DFT results

We ran r²SCAN+rVV10 on Li2NbBiO6 in R-3 and found that its calculated bandgap energy is 2.0 eV.
When HfSi7C8 in P3m1 is calculated with B3LYP, the calculated bandgap energy is 2.3 eV.
We ran PBE0@PBE on M-type lutetium orthotantalate in C2/c and found that its calculated bandgap energy is 6.6 eV.
We ran SCAN on In2Cu in Amm2 (at 1.5 GPa) and found that its calculated bandgap energy is 0.0 eV.
When AlInZn3O6 in R3m is calculated with DFT (PBE), the calculated bandgap energy is 1.3 eV.
When GeSi3 in P-4m2 (+2.4% biaxial strain in the (100) plane) is calculated with HSE06 hybrid DFT, the calculated bandgap energy is 0.8 eV.
When Nb3TaAs2Sb2 in Cm is calculated with B3LYP, the calculated bandgap energy is 0.5 eV.
We ran DFT (PBE) on AlFeY2O6 in Fm-3m (at 5 GPa) and found that its calculated bandgap energy is 0.0 eV.
When K2TaNbO6 in Pm is calculated with DFT (PBE), the calculated bandgap energy is 1.9 eV. Experimentally, KTa0.5Nb0.5O3 (alloy) has a band gap of 3.6 eV.
When half-Heusler SnPtTi is calculated with GW (G0W0@PBE), the calculated bandgap energy is 1.1 eV.
When magnesium orthostannate in Fd-3m (lattice parameters set to Mg2GeO4 values) is calculated with DFT (PBEsol), the calculated bandgap energy is 2.5 eV.
We ran GW (G0W0@PBE) on rock-salt sodium iodide and found that its calculated bandgap energy is 5.6 eV. Experimentally, NaI (Fm-3m) has a band gap of 5.9 eV (300 K, Tl-activated scintillator).
When γ-cuprous bromide in F-43m (initialized as B3 (zinc blende)) is calculated with GW (G0W0@PBEsol), the calculated bandgap energy is 1.3 eV. In experiments on it, the band gap is 3.08 eV (γ, cubic, direct, at low temperature).
When ordered Zr0.5Ti0.5S2 in P-4m2 is calculated with r2SCAN meta-GGA, the calculated bandgap energy is 0.5 eV.
We ran RPBE on aluminium tantalate in P-4m2 (at 6 GPa) and found that its calculated bandgap energy is 3.3 eV.
We ran DFT (PBEsol) on ordered InP0.8Sb0.2 in R3m (+2% (11-20) biaxial strain, out-of-plane dimension fixed) and found that its calculated bandgap energy is 0.0 eV.